According to rev-vdW-DF2, the band of the bend of CH bonded to two C and Ru (mixed with the C-C stretch of CH bonded to two C and Ru; the 2nd highest in wavenumber of 3 such; 3 modes per cell) at the reacting site before the step O-Ru(EtCp)* + N2H4 → O-Ru(NHNH2)* + EtCpH (earlier: Ru(EtCp)(dmpd) binds at O-H and loses dmpd as Hdmpd; dmpd = 2,4-dimethylpentadienyl) on (101) surface of α-cristobalite SiO2 with 4.9 Q³ silanols/nm² (1.6 nm² surface cell) (remark: such values missed their lab check in r2SCAN+rVV10) has an intensity-weighted harmonic frequency ΣI_iω_i/ΣI_i of 996 cm-1. According to r²SCAN, B on Ga's site next to a vacancy of Ga in zinc-blende GaAs (F-43m) (charge -1, Cs symmetry, local vibrational mode: the highest of 3, mainly a stretch of As-B) has a harmonic frequency ω of 499 cm-1, a harmonic frequency calculated in the 64-atom host supercell with one k-point of 503 cm-1 and a harmonic vibrational frequency with the defect's ¹¹B replaced by ¹⁰B of 522 cm-1. According to r²SCAN, B on Be's site next to interstitial H in wurtzite BeO (P63mc) (charge 0, Cs symmetry, local vibrational mode: the highest of 3, mainly a stretch of B-H) has a harmonic frequency ω of 3007 cm-1, a harmonic vibrational frequency of the deuterated defect (H → D) of 2192 cm-1 and a harmonic vibrational frequency with the defect's ¹¹B replaced by ¹⁰B of 3015 cm-1. At the GGA-PBEsol level, the band of the antisymmetric Mo-F stretch of F bonded to Hf and Mo (one mode per cell) at the reacting site after the step MoF6 → MoF5* + F* on clean (-111) facet of m-HfO2 (1.3 nm² surface cell) (remark: such values missed their lab check in r2SCAN+rVV10; other bonds also changed, which the equation doesn't show; the product may have lower forms; less sure, as it couples to atoms that were held) shows a harmonic frequency ω of 396 cm-1. According to HSE06 at r2SCAN's lattice, Cl on C's site next to P on Si's site in 4H-SiC (P63mc) (4H polytype, charge 0, Cs symmetry, local vibrational mode: the highest of 3, mostly of atoms other than the defect's P, in a phonon gap) (remark: its lab check passed, but had no case like this) has a harmonic frequency ω of 682 cm-1. According to r2SCAN+rVV10, the band of the Al-O stretch of OH bonded to two Al (mixed with the bend of OH bonded to two Al; one mode per cell) at the reacting site before the step O-H* + (O)2MoF4* → (O)3MoF3* + HF (earlier: MoF6 binds at O-H and loses F as HF, then the grafted group loses F as HF to another O-H) on hydroxylated α-Al2O3(0001), with 15.3 bridging OH per nm² (1.4 nm² cell) (remark: such values missed their lab check in r2SCAN+rVV10; less sure, as it couples to atoms that were held) has a harmonic frequency ω of 719 cm-1. According to RPBE at r2SCAN's lattice, Be on Ga's site next to Mn on Ga's site in wurtzite GaN (P63mc) (charge +1, Cs symmetry, local vibrational mode: the 2nd highest of 3 found about its light atoms, in a phonon gap) (remark: its lab check passed, but had no case like this) has a harmonic frequency ω of 455 cm-1. At the rev-vdW-DF2 level, the band of the symmetric Ti-N stretch of N bonded to two C and Ti (one mode per cell) at the reacting site after the step Ti(NMe2)4 → Ti(NMe2)3* + NMe2* on Ru(0001), with a quarter layer of O in hcp hollows (2×2) (1.0 nm² surface cell) (remark: such values missed their lab check in r2SCAN+rVV10; the product may have lower forms) shows a harmonic frequency ω of 538 cm-1. At the rev-vdW-DF2 level, the band of the bend of CH bonded to two C and Hf (the 5th highest in wavenumber of 6 such; 2 modes per cell) at the reacting site after the step HfCp(NMe2)3 → Hf(C5H5)(NMe2)2* + NMe2* on bare Si(100), with buckled dimers (p(2×2)) (1.2 nm² cell) (remark: the product may have lower forms) shows an intensity-weighted harmonic frequency ΣI_iω_i/ΣI_i of 906 cm-1. According to GGA-PBEsol, the band of the symmetric C-H stretch of CH3 bonded to Al and Rh (one mode per cell) at the reacting site before the step Cl* + AlMe2* → AlMe2Cl (earlier: AlMe2Cl monomer dissociates at its bond to Cl) on clean Rh(111) surface (1.0 nm² surface cell) (remark: such values missed their lab check in r2SCAN+rVV10) has a harmonic frequency ω of 2861 cm-1. According to r2SCAN+rVV10, the band of the rock of CH3 bonded to N (mixed with the antisymmetric deformation of CH3 bonded to N; the highest in wavenumber of 3 such; one mode per cell) at the reacting site after the step SiMe3(NMe2) → SiMe3* + NMe2* on Si3N4(0001) (β phase, clean surface) (1.5 nm² surface cell) (remark: such values missed their lab check in r2SCAN+rVV10; the product may have lower forms) has a harmonic frequency ω of 1313 cm-1 and a harmonic wavenumber after deuteration (H → D) of 1242 cm-1. At the r2SCAN+rVV10 level, a gain peak (mostly the O-H stretch of weakly hydrogen-bonded OH bonded to two Ir) in the infrared difference spectrum (after less before, reacting groups only, field normal to the surface, 20 cm-1 line width) of the step H2O → OH* + H* (H2O dissociates at a bond to H) on clean Ir(111) surface (1.0 nm² surface cell) (remark: such values missed their lab check in r2SCAN+rVV10; the product may have lower forms) shows a harmonic frequency ω of 3612 cm-1. According to HSE06 at r2SCAN's lattice, the vacancy–oxygen complex (V(Ga)–O(P)) in zinc-blende GaP (F-43m, No. 216) (charge 0, C3v symmetry, local vibrational mode: the highest of 2, 2-fold degenerate) has a harmonic frequency calculated in the 64-atom host supercell with one k-point of 443 cm-1. At the RPBE at r2SCAN's lattice level, the hydrogen–vacancy complex (H(i)–V(Zn)) in zinc-blende ZnS (F-43m, No. 216) (charge -1, C3v symmetry, local vibrational mode: the 2nd highest of 3, a bend or wag of H across its bond to S, 2-fold degenerate) shows a harmonic frequency calculated in the 64-atom host supercell with one k-point of 559 cm-1. At the r²SCAN level, the yttrium–nitrogen complex (Y(Zr)–N(O)) in HfZrO4 (Pc, No. 7) (polar orthorhombic phase, Hf and Zr in alternate (001) planes, charge +1, at a 3-fold site of O, C1 symmetry, local vibrational mode: the only one, mainly a stretch of O-N) (remark: its lab check passed, but had no case like this) shows a harmonic frequency ω of 1051 cm-1, a localised-mode wavenumber in the harmonic approximation for ¹⁵N rather than ¹⁴N on the defect's N site of 1031 cm-1 and a harmonic frequency ω with an O atom 1.38 Å away from the defect's N labeled as ¹⁸O instead of ¹⁶O of 1026 cm-1. According to rev-vdW-DF2, the band of the up-and-down vibration of H bonded to three Mo (mixed with the in-plane vibration of H bonded to three Mo; one mode per cell) at the reacting site after the step C5H5* → C5H4* + H* (earlier: Cp is adsorbed alone) on clean Mo(110) surface (1.1 nm² surface cell) (remark: such values missed their lab check in r2SCAN+rVV10; the product may have lower forms) has a harmonic frequency ω of 1186 cm-1. According to r2SCAN+rVV10, the band of the O-H stretch of weakly hydrogen-bonded OH bonded to Ga (one mode per cell) at the reacting site after the step O-H* + AlMe3 → O-AlMe2* + CH4 on amorphous InGaZnO4 surface model (OH coverage = 6.9 nm⁻²) (1.2 nm² surface cell) (remark: such values missed their lab check in r2SCAN+rVV10; one small patch, and a learned potential made the glass; the product may have lower forms) has a harmonic frequency ω of 3763 cm-1 and a harmonic wavenumber after deuteration (H → D) of 2739 cm-1. According to RPBE at r2SCAN's lattice, the sulfur–beryllium complex (S(P)–Be(In)) in zinc-blende InP (charge 0, C3v symmetry, local vibrational mode: the 2nd highest of 6) (remark: may lie within the host's longitudinal optical band) has a harmonic frequency calculated in the 64-atom host supercell with one k-point of 376 cm-1. According to r²SCAN, the gallium–carbon complex (Ga(Zr)–C(O)) in baddeleyite (ZrO2) (charge +3, at a 3-fold site of O, C1 symmetry, local vibrational mode: the 3rd highest of 3, mainly a stretch of Ga-C) (remark: its lab check passed, but had no case like this; may lie within the host's longitudinal optical band) has a harmonic frequency ω of 828 cm-1 and a harmonic frequency with ¹³C substituted for ¹²C at the defect C atom of 819 cm-1. At the r²SCAN level, Hf on Al's site next to interstitial N in wurtzite AlN (P63mc) (charge +1, C1 but nearly Cs symmetry, local vibrational mode: the only one, mainly a stretch of N-N) (remark: the structure changed as it relaxed) shows a harmonic frequency ω of 1294 cm-1, a localised-mode wavenumber in the harmonic approximation for ¹⁵N rather than ¹⁴N on the defect's N site of 1274 cm-1 and a harmonic LVM frequency (¹⁵N instead of ¹⁴N on one atom 1.36 Å away from the defect nitrogen) of 1273 cm-1. At the GGA-PBEsol level, the fluorine–tin complex (F(i)–Sn(Ge)) in diamond-cubic Ge (Fd-3m, No. 227) (at the measured lattice, charge +1, C1 but nearly Cs symmetry, local vibrational mode: the highest of 2, an asymmetric Ge-F-Sn stretch) shows a harmonic frequency calculated in the 64-atom host supercell with one k-point of 476 cm-1. At the GGA-PBEsol level, the phosphorus–molybdenum complex (P(Se)–Mo(W)) in 2H-WSe2 (P63/mmc, No. 194) (2H polytype, at the measured lattice, charge 0, Cs symmetry, local vibrational mode: the 2nd highest of 3, mainly a stretch of W-P) shows a harmonic frequency ω of 349 cm-1. According to r2SCAN+rVV10, the band of the antisymmetric Si-C stretch of CH3 bonded to Si (mixed with the rock of CH3 bonded to Si; 2 modes per cell) at the reacting site after the step O-H* + SiMe3(NMe2) → O-SiMe3* + HNMe2 on Y2O3(111) (bixbyite, hydroxylated, 3.1 bridging OH/nm²) (1.9 nm² surface cell) (remark: such values missed their lab check in r2SCAN+rVV10; the product may have lower forms) has an intensity-weighted harmonic frequency ΣI_iω_i/ΣI_i of 668 cm-1 and a harmonic wavenumber after deuteration (H → D) of 546 cm-1.